Computed values

With DFT (r2SCAN), we obtain for ordered TiSn0.25Si1.75 (No. 2) a γ (most stable face and termination) of 0.95 J m-2 and a work function Φ for the most stable facet and termination of 4.45 eV. With DFT (r2SCAN), we obtain for barium platinum silicide (BaPtSi3) (No. 107) a theoretical density of 7.01 g cm⁻³, a ΔE vs. competing phases of 16 meV per atom, an E_coh of 4.98 eV per atom and a DOS at E_F of 0.33 per eV per atom.